First-principles data

formula, space group, system, method, remark, result
intermetallic SrRh₂Zn₂, Fmmm, "indium incorporated on the zinc sublattice (In_Zn) (5-fold site), substitution level 1/12", HSE06, -, electronic density of states near the Fermi level (within about 0.4 eV) 0.332 states/eV per atom
magnesium chromium sulfide Mg₆CrS₈, Fm-3m, "neutral oxygen in an interstitial position (Oᵢ), 30 atoms per supercell", PBEsol, -, electronic density of states near the Fermi level (within about 0.4 eV) 0.377 states/eV per atom; electron spin polarization in an energy window around E_F 56.01 %; total spin moment per cell 4.036 μ_B; largest local magnetic moment (spin contribution) 2.342 μ_B
Hf4ZrN4, I4/m, "neutral Hf-on-Zr antisite, 36-atom cell", PBEsol, -, electronic density of states near the Fermi level (within about 0.4 eV) 0.378 states/eV per atom
WPt3, P63/mmc, -, r2SCAN, -, electronic density of states near the Fermi level (within about 0.4 eV) 0.568 states/eV per atom
Mo₃S₆Se₂V, Cm, "neutral molybdenum-site vacancy (v_Mo) (next to 2 S and 4 Se), 24 atoms per supercell", HSE06+D3(BJ), "doubtful: the cell, or its vacuum, may be too small for this result", electronic density of states near the Fermi level (within about 0.4 eV) 0.256 states/eV per atom
AuF₁₂Sb₂, P-1, -, r2SCAN+D3(BJ), -, electronic density of states near the Fermi level (within about 0.4 eV) 0.182 states/eV per atom
P₃Te₄Y₈Zn, R-3m, "neutral native phosphorus interstitial (Pᵢ), 32 atoms per supercell", r2SCAN+SOC, -, electronic density of states near the Fermi level (within about 0.4 eV) 0.395 states/eV per atom
intermetallic TaNb₂Al₉, C2/m, -, BEEF-vdW, -, electronic density of states near the Fermi level (within about 0.4 eV) 0.175 states/eV per atom
Pt3In4, R-3m, -, rVV10, -, electronic density of states near the Fermi level (within about 0.4 eV) 0.424 states/eV per atom
V6CrGe, Pm-3, "neutral Cr vacancy, 32-atom cell", TPSS, -, electronic density of states near the Fermi level (within about 0.4 eV) 1.018 states/eV per atom
intermetallic RuRhCo₂Ni, Cm, -, PBEsol, -, electronic density of states near the Fermi level (within about 0.4 eV) 1.451 states/eV per atom; electron spin polarization in an energy window around E_F -12.70 %; largest local magnetic moment (spin contribution) 1.165 μ_B; enthalpy of mixing ΔH_mix from the Cm end members RuRhCo₃ and RuRhNi₃ 9.103 meV atom⁻¹
Hf2Ta3Mo3C8, P1, -, optB88-vdW, -, electronic density of states near the Fermi level (within about 0.4 eV) 0.309 states/eV per atom
CSi₉Sn₂, P3m1, -, TM, -, electronic density of states near the Fermi level (within about 0.4 eV) 0.168 states/eV per atom
yttrium silicide Y₃Si₂, P4/mbm, "neutral silicon-site vacancy (V_Si), 30 atoms per supercell", r2SCAN, -, electronic density of states near the Fermi level (within about 0.4 eV) 0.799 states/eV per atom
vanadium tantalum molybdenum sulfide V₂TaMoS₈, P-6m2, -, r2SCAN-L, -, electronic density of states near the Fermi level (within about 0.4 eV) 0.339 states/eV per atom; electron spin polarization in an energy window around E_F -22.24 %; largest local magnetic moment (spin contribution) 1.001 μ_B
intermetallic YbZn₁₁, I4₁/amd, -, PBEsol, -, electronic density of states near the Fermi level (within about 0.4 eV) 0.953 states/eV per atom
intermetallic LaAgGa₆, P4/mmm, -, r2SCAN+SOC, -, electronic density of states near the Fermi level (within about 0.4 eV) 0.251 states/eV per atom
silver nickel vanadium sulfide AgNi₂VS₄, P-42m, "tin incorporated on the vanadium sublattice (Sn_V), substitution level 1/4", r2SCAN, -, electronic density of states near the Fermi level (within about 0.4 eV) 0.381 states/eV per atom; electron spin polarization in an energy window around E_F -72.58 %; total spin moment per cell 9 μ_B; largest local magnetic moment (spin contribution) 1.009 μ_B
intermetallic MnAl, Pm-3m, "lithium incorporated on the manganese sublattice (Li_Mn), substitution level 1/16", LDA, -, electronic density of states near the Fermi level (within about 0.4 eV) 0.974 states/eV per atom; electron spin polarization in an energy window around E_F -69.06 %; total spin moment per cell 26.87 μ_B; largest local magnetic moment (spin contribution) 2.180 μ_B
magnesium scandium selenide MgSc₅Se₆, C2/m, "neutral native selenium interstitial (Seᵢ), 36 atoms per supercell", r2SCAN+rVV10, -, electronic density of states near the Fermi level (within about 0.4 eV) 0.465 states/eV per atom
Chevrel-phase EuMo₆Se₈, -, "neutral selenium-site vacancy (V_Se) (3-fold site), 30 atoms per supercell", r2SCAN, -, electronic density of states near the Fermi level (within about 0.4 eV) 0.649 states/eV per atom; electron spin polarization in an energy window around E_F 35.30 %; total spin moment per cell 13.85 μ_B; largest local magnetic moment (spin contribution) 6.472 μ_B
intermetallic YPd₈Cu₄, C2/m, -, AM05, -, electronic density of states near the Fermi level (within about 0.4 eV) 0.885 states/eV per atom
Pd, -, -, r2SCAN+SOC, -, electronic density of states near the Fermi level (within about 0.4 eV) 1.742 states/eV per atom
C₂InNb₄Se, P-6m2, "nitrogen incorporated on the carbon sublattice (N_C), doped with 25% nitrogen", LAK, -, electronic density of states near the Fermi level (within about 0.4 eV) 0.450 states/eV per atom
lanthanum cobalt germanide La₅Co₂Ge, Fmmm, "neutral germanium-on-cobalt antisite defect (Ge_Co), 32 atoms per supercell", LDA, -, electronic density of states near the Fermi level (within about 0.4 eV) 0.948 states/eV per atom
intermetallic Li₄Ba₃Bi₄, C2/m, -, PBEsol, -, electronic density of states near the Fermi level (within about 0.4 eV) 0.188 states/eV per atom
intermetallic MgScZnIn, F-43m, "gold incorporated on the magnesium sublattice (Au_Mg), substitution level 1/8", r2SCAN, -, electronic density of states near the Fermi level (within about 0.4 eV) 0.348 states/eV per atom
calcium copper zinc germanide Ca₂Cu₃ZnGe₄, P-4m2, "neutral native calcium interstitial (Caᵢ), 30 atoms per supercell", BEEF-vdW, -, electronic density of states near the Fermi level (within about 0.4 eV) 0.312 states/eV per atom
lanthanum cobalt telluride La₆CoTe₂, P31m, "barium incorporated on the lanthanum sublattice (Ba_La) (13-fold site), substitution level 1/18", r2SCAN, -, electronic density of states near the Fermi level (within about 0.4 eV) 1.026 states/eV per atom
vanadium telluride V₂Te₃, -, 2D sheet, r2SCAN, -, electronic density of states near the Fermi level (within about 0.4 eV) 0.550 states/eV per atom
Ti3GaO, Cmcm, "Mo substituting for Ti (site 2 of 2), 1 in 18", r2SCAN, -, electronic density of states near the Fermi level (within about 0.4 eV) 0.599 states/eV per atom
intermetallic MoPtNi₂, Pnma, "neutral nickel-site vacancy (V_Ni) (site 1 of 2), 32 atoms per supercell", r2SCAN, -, electronic density of states near the Fermi level (within about 0.4 eV) 0.766 states/eV per atom